First-principles data

rev-vdW-DF2 run on stack of α-In2Se3-type Ga2Se3 (fourfold side down), α-In2Se3-type Ga2Se3 (fourfold side down) and α-In2Se3-type Ga2Se3 (fourfold side up) (bottom to top) in AbBcA BaAcB AcBbA stacking, site letters run upward through the stack, cations lowercase and anions uppercase (remark: not checked against measurements; rough, as the gap is nearly or fully closed; sensitive to the choice of valence shells) finished: binding energy per interface between layers = 17.50 meV/Å^2
harmonic transition-state theory on rev-vdW-DF2 run on RuCl2(CO)3(a) → RuCl(CO)3(a) + Cl(a) on the Ru(0001) facet (remark: this method missed its lab check on barriers; a ligand is bound by another atom than usual; it probably has a faster way to split; further bonds break past the saddle) finished: lg(k_rev/s⁻¹) at 300 °C, site-normalised, unit coverages = 5.7